DFT results

We ran DFT (PBEsol) on Pb2ZrTiO6 in Amm2 and found that its formation energy per atom is -2.44 eV/atom.